Simulation summary

We ran DFT-PBE on barium hexafluoroplumbate in R-3m, No. 166 and found that its density is 5.69 g/cm³, its energy above competing phases is -88 meV/atom and its cohesive energy is 4.16 eV/atom.